{"formula": "TlNO2", "sg": "P3121", "case": "(10-10) surface, 6.4 Å film", "xc": "DFT (PBEsol)", "surface energy γ [J m-2]": 0.11}
{"formula": "CoRb2F4", "sg": "#139", "xc": "BLYP", "electronic density of states near the Fermi level (within about 0.2 eV) [states/eV per atom]": 0.797, "spin polarization around the Fermi energy [%]": -100, "maximum atom-resolved spin moment [Bohr magnetons]": 2.640}
{"formula": "β-zinc molybdenum oxide", "case": "substitutional magnesium on the molybdenum site (MgMo), site fraction 1/4", "xc": "rVV10", "M_tot per cell [Bohr magnetons]": 4, "maximum atom-resolved spin moment [Bohr magnetons]": 0.678}
{"formula": "CrZr3Hf2N6", "sg": "#164", "case": "substitutional niobium on the zirconium site (NbZr) (site 2 of 2), site fraction 1/9", "xc": "DFT (PBEsol)", "electronic density of states near the Fermi level (within about 0.4 eV) [states/eV per atom]": 0.321, "spin polarization around the Fermi energy [%]": -11.24, "M_tot per cell [Bohr magnetons]": 5.422, "maximum atom-resolved spin moment [Bohr magnetons]": 1.784}
{"formula": "Ni5PdFe4", "sg": "#47", "case": "neutral iron-site vacancy (VFe) (next to 3 Fe, 8 Ni and 1 Pd), simulation box of 40 atoms", "xc": "r2SCAN meta-GGA", "electronic density of states near the Fermi level (within about 0.4 eV) [states/eV per atom]": 0.666, "spin polarization around the Fermi energy [%]": -57.73, "M_tot per cell [Bohr magnetons]": 59.39, "maximum atom-resolved spin moment [Bohr magnetons]": 3.177}
{"formula": "MgBa3O", "sg": "#221", "case": "neutral magnesium-site vacancy (VMg), simulation box of 40 atoms", "xc": "HSE06 hybrid DFT", "electronic density of states near the Fermi level (within about 0.4 eV) [states/eV per atom]": 0.714}
{"formula": "BeGeN2(010)", "sg": "#33", "case": "5.9 Å thin film", "xc": "vdW-DF2", "remark": "doubtful: it includes the strain energy of another functional's geometry", "surface energy γ [J m-2]": 1.82}
{"formula": "InPt2Ba2(100)", "sg": "#15", "case": "10.1 Å thin film", "xc": "HSE06 hybrid DFT", "remark": "doubtful: it includes the strain energy of another functional's geometry", "surface energy γ [J m-2]": 0.56}
{"formula": "Pt2Si", "sg": "P31m", "xc": "HSE06 hybrid DFT", "electronic density of states near the Fermi level (within about 0.4 eV) [states/eV per atom]": 0.140}
{"formula": "Ca3PdGa3Ge2", "sg": "P31m", "xc": "r2SCAN meta-GGA", "lattice parameter along the a axis [angstrom]": 6.960, "lattice parameter c [angstrom]": 4.350}
{"formula": "Ti3Sc", "sg": "#194", "case": "neutral titanium-site vacancy (VTi), simulation box of 24 atoms", "xc": "HSE06 hybrid DFT", "electronic density of states near the Fermi level (within about 0.4 eV) [states/eV per atom]": 0.780}
{"formula": "magnesium telluride", "sg": "#166", "case": "2D slab, 3-layer stack", "xc": "TASK", "VBM depth below vacuum [eV]": 6.01}